Simulation summary

Crystal	Space group	System	Method	Remark	Result
monoclinic hafnium(IV) oxide	-	lanthanum–zirconium defect pair (LaHf–ZrHf), charge +2, spin 3/2, about C1 symmetry, nucleus: Hf with 7 O at 2.00 to 2.30 Å, 7.45 Å from the atom with the most spin	r2SCAN on HSE06 geometries	-	atomic spin population (Voronoi partitioning) -0.012 electrons
clean Cu(110) surface	-	Cl atom (in ClMoO2; bonded to Mo, and to Cu of the surface) of the adsorbed product of the step MoO2Cl2 → MoO2Cl* + Cl*, coverage 0.93 per nm²	PBEsol ΔSCF on r2SCAN+rVV10 geometries	not checked against measurements; not fully relaxed in its magnetic state; the product may have lower forms	Cl 2p3/2 binding energy shift relative to Cl bonded to Mo in gas-phase MoO₂Cl₂ (work function of the adsorbate-free surface added) -2.98 eV
ferroelectric o-phase (Pca21) Hf₀.₅Zr₀.₅O₂ (001) layer between two grounded Mo (110) contacts	-	8 cation planes thick, ordered alloy, bcc Mo strained to fit the film, abrupt single-domain model, polarization counted from cubic fluorite, polarized from bottom to top, with one added O atom between cation planes 3 and 4 from the bottom, one per 79 Å², neutral cell	r2SCAN+rVV10	not checked against measurements	E_f of the added O vs. O₂ at 0 K (uncorrected) 1.37 eV; electrons transferred from defect to bottom-electrode atoms (Bader) 0.00; ΔNe (Bader, defect to top electrode's own atoms) 0.00; Bader charge of the added O -0.72 e
3C-SiC	F-43m	Mn on Si's site, 3C polytype, charge -1, spin 2, about Cs symmetry, nucleus: Mn with 4 C at 2.01 to 2.02 Å, part of the defect and with the most spin	HSE06 hybrid DFT	transition-metal guests' couplings missed their lab check; the orbital term is left out, and may be large	⁵⁵Mn isotropic hyperfine coupling constant -71.0 MHz; dipolar part T of the ⁵⁵Mn hyperfine interaction (A∥ = a_iso + 2T) 5.41 MHz
amorphous mixed oxide of indium, gallium and zinc in the atomic proportions 1:3:6	-	Zn atom (bonded to 4 O; 2.34 Å from the defect) at an O vacancy holding one H (charge -1; as H on metal; the missing O was bonded to 1 In, 1 Ga and 2 Zn; nearest metals Zn at 1.5 Å, Ga at 1.7 Å, Zn at 2.0 Å, In at 2.6 Å and Ga at 3.5 Å)	r2SCAN meta-GGA	not checked against measurements; a learned potential made the glass; metals trap two of the electrons, and in HSE06 such forms are almost never as stable as charge +1; without the cell's charged background, about 0.2 eV higher per unit of positive charge; with the core hole its sign may differ	ΔEB(Zn 1s, initial state) with respect to the pristine-film Zn average 0.07 eV; initial-state chemical shift of the Zn 1s XPS binding energy from the same atom's defect-free value -0.07 eV
decomposition step of surface-bound cyclic C(CC)CCHCHCH to cyclic C(CC)CCCHCH plus adsorbed H on Al/Ru-terminated RuAl(110)	-	-	r2SCAN+rVV10//rev-vdW-DF2	not checked against measurements; the slab's lower magnetic state isn't used	reaction energy E_rxn, non-interacting separate adsorbates -0.08 eV
mono-F-terminated Si(100)-(2×1) (one F bonded to each dimer atom)	-	etch step (*Si)2(*SiF)GeF + HF(g) → (*Si)2GeF2 + *SiHF (HF breaking the Ge-Si dimer bond; Ge in place of the reacting Si atom), 1.18 nm² cell	HSE06-D3(BJ)//r2SCAN+rVV10	r2SCAN+rVV10 missed its lab check on barriers	activation barrier relative to the adsorbed state 1.77 eV
amorphous indium-gallium oxide (1:1 In:Ga)	-	O atom (of a hydroxyl; neighbours Ga at 2.09 Å (which has 4 O), In at 2.40 Å (6 O), In at 2.40 Å (6 O); H at 0.973 Å; 0.97 Å from the defect) at interstitial H (charge -1; as a hydroxyl; nearest metals Ga at 2.6 Å, In at 2.6 Å, In at 2.6 Å, Ga at 3.1 Å and In at 3.2 Å)	LAK ΔSCF on r2SCAN geometries	a learned potential made the glass; it may ionize in a larger cell; metals trap two of the electrons, and in HSE06 such forms are almost never as stable as charge +1; includes a lasting rearrangement of the glass; without the cell's charged background, about 0.2 eV higher per unit of positive charge	O 1s XPS binding energy shift vs. the mean over O atoms in the defect-free film 0.80 eV
elementary step SiH₂Cl₂* → SiH₂Cl* + Cl* on the Co/Si-terminated CoSi(100) surface precovered by 3.2 Me-amd nm⁻²	-	1.56 nm² cell, Me-amd: N,N'-dimethylacetamidinate	r2SCAN+rVV10//rev-vdW-DF2	the same calculation in rev-vdW-DF2 missed its lab check on clean surfaces' barriers; the layer has a lower arrangement that the search missed; the slab's lower magnetic state isn't used; it binds differently on the clean surface; the clean surface's cell may differ in width	transition-state energy relative to that on the clean surface, both referenced to the gas phase 1.15 eV
bare amorphous InGaZnO₄	-	one impact of a neutral 35 eV Ar atom, incident along the normal, aimed at a point 0.1 Å from the middle of the widest gap between the top atoms, on a line that passes 1.13 Å from O 1.8 Å below the top and 1.83 Å from Zn 2.4 Å below the top, slab at 0 K, depths below the host's highest atom, negative above it	r2SCAN molecular dynamics	one trajectory, not a mean; a learned potential made the glass	instantaneous penetration depth of the projectile at 351 fs -1.05 angstrom
reaction Ni(iPr-dad)2* → Ni(CH3CH(CH3)NCHCHNC(CH3)CH3)(iPr-dad)* + H* on Ni/Si-terminated NiSi(111) precovered with 3.9 I per nm²	-	1.54 nm² cell, iPr-dad: 1,4-diisopropyl-1,4-diazabutadiene	RPBE//rev-vdW-DF2	any barrier to entering the layer is left out	transition-state energy referenced to the vapour-phase reactant 2.35 eV
reaction Al(Me-amd)I2* → AlI₂* + Me-amd* on Al-terminated NiAl(100)	-	Me-amd: N,N'-dimethylacetamidinate	harmonic transition-state theory on r2SCAN+rVV10//rev-vdW-DF2	the same calculation in rev-vdW-DF2 missed its lab check on barriers; a bond is so stretched that an adsorbate may be little more than its pieces; the surface itself rearranges; only an estimate, as no saddle converged; further bonds break past the saddle	log10 of the forward rate constant in s⁻¹ at 200 °C 0.0; log10 of the forward rate constant in s⁻¹ at 300 °C 2.1; log10 of the forward rate constant in s⁻¹ at 400 °C 3.6
N on O's site near the interface of amorphous HfO2 on amorphous InGa3Zn2O8	-	0.1 Å into the amorphous InGa3Zn2O8 from interface 1, at a site bonded to 2 Hf + 1 In	HSE06 hybrid DFT	one site in one model; this method missed its lab check	isotropic N-14 hyperfine coupling constant of the atom with the largest spin density, charge state +4 31.5 MHz
O diffusion along the Ir(111)/N-terminated TiN(111) coincidence interface	-	matched at 16:13 surface cells, rotated by 13.9°, TiN strained by 0.8% and 0.8%	RPBE	the same calculation in r2SCAN missed its lab check; an idealized interface; metastable, as the host can rebuild around the defect; some host atoms leave their sites in the lowest form	Q ∥ [1̄01] (incl. any defect formation) 1.55 eV; Q ∥ [12̄1] (incl. any defect formation) 1.55 eV; change in diffusion activation energy from bulk to boundary (direction of lowest activation energy) -1.08 eV; minimum Qgb plus segregation energy, relative to lattice diffusion -3.44 eV
amorphous indium-gallium oxide (1:2 In:Ga)	-	O atom (bonded to 2 In and 2 Ga; to 1 In and 2 Ga without the defect; 2.49 Å from the defect) at an O vacancy (charge 0; the missing O was bonded to 3 Ga; nearest metals Ga at 1.4 Å, Ga at 1.6 Å, Ga at 2.3 Å, In at 3.2 Å and In at 3.7 Å)	LAK on r2SCAN geometries	such values missed their lab check; a learned potential made the glass; includes a lasting rearrangement of the glass	NQCC C_Q for ¹⁷O 2.69 MHz
amorphous Ta₂O₅ surface at a coverage of 4.7 OH per nm²	-	C atom (in C5H16NSi, which has no bond to the surface; bonded to 3 H and Si; one of 3 alike) of reacted SiMe3(NMe2) (turned into C5H16NSi (with H from the slab, with no bond to the surface)), coverage 0.79 per nm²	r2SCAN ΔSCF on r2SCAN+rVV10 geometries	not checked against measurements; one small patch, and a learned potential made the glass; the surface is metastable, as it has a lower form; other products may be lower	C 1s core-level shift (CLS) from the C site with 3 H and one Si as nearest neighbors in an isolated DMATMS molecule 0.10 eV; initial-state component of the C 1s chemical shift with respect to C with one Si and 3 H neighbours in N,N-dimethyltrimethylsilylamine vapour 1.02 eV; final-state component of the C 1s CLS vs C bonded to 3 H and Si in Me3SiNMe2(g) -0.92 eV